Calculated properties

MnAu5Zn6 (space group Immm) | r2SCAN meta-GGA | magnetization: 0.26 T | spin polarization at E$_F$: -15 %
cobalt(IV) oxide (space group C2/m, No. 12) | r2SCAN+U+rVV10 | G-modulus: 44.6 GPa | modulus of elasticity in tension: 113 GPa | transverse contraction ratio: 0.26 | theoretical density: 5.10 g/cm^3 | bulk modulus of elasticity: 46.1 GPa | universal anisotropy factor A$_U$: 11
Au1 La1 Se3 Sr1 (space group Pnma, No. 62) | r2SCAN+rVV10 | energy above the convex hull: 68 meV per atom | cohesive energy (E$_{coh}$): 4.76 eV/atom | theoretical density: 6.80 g/cm^3 | ΔE$_f$ with SOC: -1.746 eV/atom
Lu6 O12 Ru1 (space group R-3, No. 148) | r2SCAN meta-GGA | mean atomic volume: 12.6 A^3/atom
Mg5 Ni9 P7 (space group P-6, No. 174) | r2SCAN meta-GGA | width of the energy range where the principal components of Re ε differ in sign: 0.00 eV | avg. Im ε$_{inter}$ for λ from 800 to 2500 nm: 34
Al16 Ni3 Sc4 (space group P4/mmm, No. 123) | r2SCAN meta-GGA | λ$_{dip}$ (reflectance): 410 nm | R at the reflectance dip: 53 %
Cu1 Mg1 Pd1 Sr1 (space group R3m, No. 160) | r2SCAN meta-GGA | bulk modulus B$_0$: 46 GPa
Ag10 In3 (space group P6$_3$/m, No. 176) | r2SCAN meta-GGA | ΔE$_f$: -0.05 eV/atom
Ag9 Ca3 In2 (space group Immm, No. 71) | r2SCAN meta-GGA | absorption cross section per unit volume of a small sphere in water from 400 to 700 nm: 28 μm²/μm³ | absorption cross section per unit volume of a small sphere in water from 700 to 1350 nm: 2.8 μm²/μm³
Ag1 Hf2 Ni2 (space group P4/mbm, No. 127) | r2SCAN meta-GGA | computed electronic band gap E$_g$ with SOC included: 0.00 eV
Er2 Mg3 Ru1 (space group P4/mmm, No. 123) | r2SCAN meta-GGA | mean atomic volume: 23.0 A^3/atom
TlCu(SeO4)2 (space group R-3) | r2SCAN meta-GGA | electron effective mass: 4.90 m_e
Ba1 Cu2 Ir1 (space group R3m, No. 160) | r2SCAN meta-GGA | ΔE$_f$: -0.09 eV/atom
Cu4 S1 Se2 Te1 (space group I-4, No. 82) | r2SCAN meta-GGA | ΔE$_f$: -0.18 eV/atom
CaBiFe2O6 (space group R3) | r2SCAN+U | elastic constant C$_{15}$: -5.7 GPa
Ba2 Cu1 Pt3 Sn4 (space group P-4m2, No. 115) | r2SCAN meta-GGA | ΔE$_f$: -0.74 eV/atom